DFT results

monoclinic HfO2 in P21/c, In on Hf's site next to interstitial Cu, charge +1, spin 1/2, about C1 symmetry, nucleus: Cu with 4 O at 1.90 to 1.93 Å, 1 In at 2.51 Å and 1 Hf at 2.58 Å, part of the defect and with the most spin
functional: PBEsol on HSE06 geometries
remark: transition-metal guests' couplings missed their lab check; the orbital term is left out, and may be large
⁶³Cu anisotropic hyperfine constant b (A∥ = a + 2b): -206 MHz

argutite (GeO2), Cu substitutional on Ge (CuGe), charge +1, spin 2, about C2v symmetry, nucleus: Cu with 6 O at 1.90 to 1.98 Å, part of the defect and with the most spin
functional: r²SCAN on HSE06 geometries
remark: transition-metal guests' couplings missed their lab check; not a gapped ground state in this method; the orbital term is left out, and may be large
⁶³Cu anisotropic hyperfine constant b (A∥ = a + 2b): -9.19 MHz